{"compound": "Y₆AsPS₄", "space_group": "C2/m", "method": "LDA", "remark": "doubtful: it includes the strain energy of another functional's geometry", "ΔE_mix vs. P-3m1 Y₃AsS₂ and P-3m1 Y₃PS₂ [meV atom⁻¹]": 1.047}